- C14H10N2Se (C2/c): r²SCAN with spin–orbit coupling valence-band spin splitting Δv 0.00 meV, VB spin-splitting coefficient α 0.00 eV Å, magnitude of the conduction-band spin splitting 0.00 meV, spin-splitting parameter α of the conduction band 0.00 eV Å
- Ag4In4Sr3 (Immm): DFT-r2SCAN spectral extent of optical hyperbolicity 0.00 eV, mean imaginary part of the interband dielectric function from 800 to 2500 nm 33